DFT results

C in Immm by an optimally tuned hybrid -> calculated energy gap 1.78 eV [experimental value: C (diamond, Fd-3m): band gap = 5.47 eV (300 K)]
AlYCs$_2$O$_4$ in No. 29 by r2SCAN -> volume per atom 20.1 Å³/atom
ScSnS3 in R-3, temperature: 300, carriers: holes, doping: 19 by AMSET in r2SCAN -> μ$_h$ (AMSET, 300 K) 10 cm² V⁻¹ s⁻¹, AMSET-predicted Seebeck coefficient α at n$_h$ = 10¹⁹ cm⁻³ and T = 300 K 419 μV/K, (S²σ)_max for hole doping (AMSET, T = 300 K) 29.3 μW/(cm K²)
NaGdTiMoO6 in P21 by r2SCAN+U (remark: without LO-TO splitting) -> highest phonon wavenumber at q = 0 (without LO–TO splitting) 765 cm^-1